formula  symmetry  case  method  remark  ionisation energy by HSE06 at the most stable face [eV]  electron affinity by HSE06 [eV]  experiment
Bi2Te3  R-3m  (0001) surface  HSE06, as a correction to r2SCAN+rVV10  -  4.86  4.23  Bi2Te3 (R-3m): ionisation energy 5.3 eV (photoemission threshold), electron affinity 5.2 eV
(001) SrPbO2 surface  #11  -  HSE06, as a correction to r2SCAN+rVV10  -  5.36  2.20  -
(101) Ca2BeSi2O7 surface  #113  -  HSE06, as a correction to r2SCAN+rVV10  about 1.5 eV more on a face of like energy  7.69  0.76  -
Pd4Te3Cl4  P-1  (011) surface  HSE06, as a correction to r2SCAN+rVV10  -  6.50  5.15  -
Li2SnSe3  Cc  (010) surface  HSE06, as a correction to r2SCAN+rVV10  a learned potential puts a cut that couldn't be used 0.06 J/m² lower  6.12  3.80  -
(010) Ba2YInSe5 surface  #36  -  HSE06, as a correction to r2SCAN+rVV10  -  6.30  4.26  -
(01-12) Ca3Al2O6 surface  #166  -  HSE06, as a correction to r2SCAN  a learned potential puts a cut that couldn't be used 0.13 J/m² lower; the crystal distorts in a learned potential  4.69  -0.01  -
(010) MgCd3S4 surface  #31  -  HSE06, as a correction to r2SCAN+rVV10  -  6.95  4.09  -
BiScSe3  P21/m  (10-1) surface  HSE06, as a correction to r2SCAN+rVV10  -  5.81  4.27  -
Cu3TaTe2Se2  Cmm2  (110) surface  HSE06, as a correction to r2SCAN+rVV10  -  4.70  2.92  -
(10-10) Y2CS surface  #194  -  HSE06, as a correction to r2SCAN  -  4.40  3.72  -
(10-11) Sr6La2Al5Ta3O24 surface  #166  -  HSE06, as a correction to r2SCAN  from the mean of two faces 1.7 eV apart  5.62  0.53  -
(-111) Cu2ZnSiTe2S2 surface  #1  -  HSE06, as a correction to r2SCAN+rVV10  from the mean of two faces 1.0 eV apart; a learned potential puts a cut that couldn't be used 0.13 J/m² lower  6.19  3.93  -
(010) HgCd2S3 surface  #9  -  HSE06, as a correction to r2SCAN+rVV10  -  6.53  4.96  -
(10-1) Sr2Zn2As3 surface  #12  -  HSE06, as a correction to r2SCAN+rVV10  about 0.5 eV more on a face of like energy  3.34  2.65  -
(001) Ag2SiS3 surface  #14  -  HSE06, as a correction to r2SCAN+rVV10  -  6.08  3.56  -
FeB2  Pnma  (100) surface  HSE06, as a correction to r2SCAN+rVV10  about 0.8 eV less on a face of like energy  5.74  4.57  -
(100) Ag2HgSnTe2Se2 surface  #5  -  HSE06, as a correction to r2SCAN+rVV10  -  5.20  4.68  -
(010) MgAl2GeN4 surface  #31  -  HSE06, as a correction to r2SCAN  about 0.5 eV less on a face of like energy  6.29  1.42  -